Computed values

Task: estimate the AM05 result for In4Al2AsPSb4 (C2) (remark: doubtful: it includes the strain energy of another functional's geometry).
Answer: energy of mixing from In2AlPSb2 and In2AlAsSb2 in the Imm2 structure -0.602 meV/atom